Computed values

1. Fe$_{2}$Co (space group Fmmm), ε$_{biax}$ = +1.5% in the (010) plane: GGA-PBEsol magnetic moment 2.23 μ_B/atom
2. CsCrP$_{2}$Te$_{7}$ (space group C2): PW91 magnetic moment 0.27 μ_B/atom